DFT results

r2SCAN+rVV10 predicts that a surface Hf atom (bonded to 6 O, and to N of the adsorbate; 1.8 Å below the adsorbate-free surface's top heavy atom) beside the adsorbed product of the step O-Hf(NMe2)3* → O-HfH(NMe2)2* + MeN=CH2 (earlier: Hf(NMe2)4 binds at O-H and loses NMe2 as HNMe2) on hydroxylated monoclinic HfO2 (-111) facet with 2.3 terminal OH and 2.3 μ-OH groups per nm² (surface concentration Γ = 0.76 nm⁻²) (remark: the product may have lower forms) has a d_min(Hf–O) of 2.09 Å, a d_max(Hf–O) of 2.28 Å and a Hf–N bond length to the adsorbate of 2.39 Å.